Compound	System	Method	Remark	Result
copper-doped ZnTe (F-43m) with a dopant concentration of 5.6×10²⁰ atoms/cm³ (3.12% of the zinc replaced)	without spin-orbit coupling, r2SCAN+rVV10 cell size and shape kept as before doping, periodically spaced neutral dopants	TASK on r2SCAN geometries	not checked against measurements	Fermi level below the valence band edge (undoped host with as many holes in rigid bands) 0.164 eV; density of states at the Fermi level (undoped host with as many holes in rigid bands) 5.1e+21 per eV per cm³
SiGe (F-43m) with Be on 3.12% of the Ge sites (7.3×10²⁰ cm⁻³)	ordered alloy, periodic array of neutral dopants, at the undoped r2SCAN lattice, no spin-orbit coupling	HSE06 on r2SCAN geometries	not checked against measurements	Fermi level below the valence band edge 0.433 eV; Fermi level below the conduction band edge 1.391 eV